r²SCAN run on CaLa₂Cu₂ (P4/mbm) finished: states at the Fermi level per eV per atom of its element (Ca 3d) = 0.69, states at the Fermi level per eV per atom of its element (La 5d) = 1.48, states at the Fermi level per eV per atom of its element (La 4f) = 0.14, states at the Fermi level per eV per atom of its element (Cu 3d) = 0.071